crystal & symmetry & system & theory & remark & result \\
\hline
B1 HoS & - & (110) surface, 3.9 Å film & PBEsol & doubtful & density of states within about 0.2 eV of the Fermi energy 8.918 states/eV per atom \\
NbWO$_4$ & Cmmm & (010) surface, 3.5 Å film & LDA & - & density of states within about 0.2 eV of the Fermi energy 0.640 states/eV per atom \\
Ag$_2$CuSb & Pmn2$_1$ & (010) surface, 10.3 Å film & r2SCAN & - & density of states within about 0.2 eV of the Fermi energy 0.258 states/eV per atom \\
HfSn & R$\bar{3}$m & (11$\bar{2}$0) surface, 11.2 Å film & PBEsol & - & density of states within about 0.2 eV of the Fermi energy 0.862 states/eV per atom \\
FeCoNi & Imm2 & - & PBEsol & - & density of states within about 0.2 eV of the Fermi energy 1.140 states/eV per atom; Fermi-surface average of v$_F$ 2.472 10⁵ m/s; near-E$_F$ spin polarization -67.42 %; largest local spin magnetic moment μ$_{spin}$ 2.495 μ_B \\
α-Bi & - & (11$\bar{2}$0) surface, 11.3 Å film & PBE+D3(BJ) & doubtful & density of states within about 0.2 eV of the Fermi energy 0.124 states/eV per atom \\
tetragonal Fe2As & P4/nmm & (100) surface, 3.7 Å film & PBE & - & density of states within about 0.2 eV of the Fermi energy 0.821 states/eV per atom; near-E$_F$ spin polarization -26.70 %; largest local spin magnetic moment μ$_{spin}$ 2.431 μ_B \\
MnP-type PdSi & Pnma & (001) surface, 9.1 Å film & PBEsol & - & density of states within about 0.2 eV of the Fermi energy 0.453 states/eV per atom \\
TaNb$_2$C$_3$ & P$\bar{3}$m1 & - & PBEsol & - & density of states within about 0.2 eV of the Fermi energy 0.331 states/eV per atom; Hill shear modulus 223.9 GPa; Hill-averaged Young's modulus 546.7 GPa; elastic stiffness c11 611.9 GPa; elastic stiffness c12 163.6 GPa; elastic stiffness c13 204.7 GPa \\
CoNiCu & Imm2 & - & PBEsol & - & density of states within about 0.2 eV of the Fermi energy 1.159 states/eV per atom; Fermi-surface average of v$_F$ 2.364 10⁵ m/s; near-E$_F$ spin polarization -73.25 %; largest local spin magnetic moment μ$_{spin}$ 1.676 μ_B \\
SrPtZnGa & R3m & (11$\bar{2}$0) surface, 8.7 Å film & r²SCAN+SOC & doubtful & density of states within about 0.2 eV of the Fermi energy 0.504 states/eV per atom \\
Ni$_3$Sn$_4$ & C2/m & (001) surface, 15.3 Å film & LDA & - & density of states within about 0.2 eV of the Fermi energy 0.610 states/eV per atom \\